RuSiZr in P$\bar{6}$2m, +4.5% strain applied along the [11$\bar{2}$0] axis; r2SCAN (remark: doubtful: the k-mesh, or the interpolation on it, may be too coarse); reflectance at 589 nm 52.90 %; refractive index at 589 nm 4.159; extinction coefficient at 589 nm 2.951
Fe$_5$GeV$_4$ in P4/mmm; r2SCAN (remark: doubtful); reflectance at 589 nm 50.66 %
Zr2AuAl3 in R-3m; PBEsol; reflectance at 589 nm 52.92 %; refractive index at 589 nm 3.344; extinction coefficient at 589 nm 3.089; refractive index at 193 nm 1.182; extinction coefficient at 193 nm 2.533
Al$_6$Co$_5$Pd in Cmmm; r2SCAN; reflectance at 589 nm 42.56 %; refractive index at 589 nm 2.646; extinction coefficient at 589 nm 2.266; refractive index at 193 nm 2.410; extinction coefficient at 193 nm 2.195
GePdS in Pca2$_1$, +1.5% biaxial strain parallel to (010); optPBE-vdW; reflectance at 589 nm 56.62 %; refractive index at 589 nm 4.133; extinction coefficient at 589 nm 3.430; refractive index at 193 nm 1.433; extinction coefficient at 193 nm 1.474
MoO$_3$ (molybdenum(VI) oxide) in P6/mmm; PBEsol; reflectance at 589 nm 38.08 %; refractive index at 589 nm 3.902; extinction coefficient at 589 nm 1.085; refractive index at 193 nm 2.232; extinction coefficient at 193 nm 2.495; vs experiment: MoO3 (Pnma): refractive index = 2.3
BaCuFeLuO$_5$ in P4mm; MVS (remark: not the ground state); reflectance at 589 nm 11.49 %; refractive index at 589 nm 2.003; extinction coefficient at 589 nm 0.183; refractive index at 193 nm 2.105; extinction coefficient at 193 nm 0.603
CsCl-type RuTi, applied [110]–[001] shear of +6.75%; SCAN; reflectance at 589 nm 59.27 %; refractive index at 589 nm 5.598; extinction coefficient at 589 nm 3.382; refractive index at 193 nm 0.890; extinction coefficient at 193 nm 2.930
Al$_2$NP in R3m, +1.6% biaxial strain parallel to (10$\bar{1}$0); LDA; reflectance at 589 nm 25.08 %; refractive index at 589 nm 2.994; extinction coefficient at 589 nm 0.181; refractive index at 193 nm 2.150; extinction coefficient at 193 nm 2.243
CsCl-type NiTi, at a pressure of 16 GPa; r2SCAN-L; reflectance at 589 nm 29.97 %; refractive index at 589 nm 2.772; extinction coefficient at 589 nm 1.266; refractive index at 193 nm 0.729; extinction coefficient at 193 nm 2.198
As$_2$PbPd$_7$ in I4/mmm; r2SCAN-L; reflectance at 589 nm 57.69 %; refractive index at 589 nm 2.422; extinction coefficient at 589 nm 3.345; refractive index at 193 nm 1.544; extinction coefficient at 193 nm 1.660
Ti2Si2CrC5 in P3m1; PBEsol; reflectance at 589 nm 38.32 %; refractive index at 589 nm 3.622; extinction coefficient at 589 nm 1.458; refractive index at 193 nm 1.897; extinction coefficient at 193 nm 1.903